Compound, Symmetry, Functional, Shear modulus [GPa], Young's modulus [GPa], Poisson ratio, Density [g/cm³], Hydrostatic bulk modulus [GPa], Universal anisotropy index
Ba3Ir2Sn4, C2/m, r2SCAN, 19.9, 52.0, 0.31, 7.77, 41.1, 1.7